BaNi3Ga2 (space group C2/m) by r2SCAN → Re εr at 633 nm wavelength -4.5, Im(ε) at 633 nm 14
CuCr2PuO8 (space group Cmmm) by r2SCAN+U → ε2 at 0.5 eV excluding the intraband (Drude) term 14, ε2 at 0.75 eV excluding the intraband (Drude) term 4.6, ε2 at 1 eV excluding the intraband (Drude) term 6.5, ε2 at 1.25 eV excluding the intraband (Drude) term 12, ε2 at 1.5 eV excluding the intraband (Drude) term 7.4, ε2 at 2 eV excluding the intraband (Drude) term 4.5
Ba2EuReO6 (space group I4/m) by r2SCAN → avg. Bader vol. (Ba) 23.3 Å3, avg. Bader vol. (Eu) 15.3 Å3, avg. Bader vol. (Re) 9.6 Å3, avg. Bader vol. (O) 13.6 Å3
CrHBr4 (space group C2/c) by r2SCAN+U+rVV10 → me* along [101] 1.3 m0, conduction-band effective mass at 3° from [10−1] 13 m0, electron effective mass along b 18 m0